B on Si's site at the triple Shockley stacking fault (5,3) on (0001) in SiC (space group P6<sub>3</sub>mc) (4H polytype, Zhdanov notation read toward the Si face, charge state -1, relative to its bulk h site on the lower-energy side of the polar fault) was studied in PBEsol on rescaled r2SCAN geometries (VASP) (remark: not checked against measurements; uncertain by about 0.01 eV from the potential step across the fault), where its site energy at 0.9 Å from the fault center toward the anion face (cubic stacking) equals 0.115 eV and its site energy ΔE in a hexagonal (h) stacking environment, 1.6 Å from the centre of the planar defect towards the cation-terminated face equals 0.068 eV.